According to r2SCAN ΔSCF, the Sn_In-Va_Zn associate in ZnGaInO4 [P2/m] (Ga and Zn ordered in rows, charge -1, on the In site with 6 O at 2.17 to 2.23 Å, atom: O with 1 Sn at 2.02 Å and 2 In at 2.12 to 2.13 Å, 2.0 Å from the defect) (remark: such values missed their lab check) has a ΔE_B(O 1s) relative to the same site in the perfect lattice of -0.58 eV, an O 1s XPS chemical shift vs. the mean of all oxygen sites in the defect-free crystal of -0.81 eV, an O 1s initial-state CLS vs. the equivalent site in defect-free bulk of -0.58 eV and a screening contribution to the O 1s binding-energy shift with respect to the corresponding site in the pristine crystal of 0.00 eV.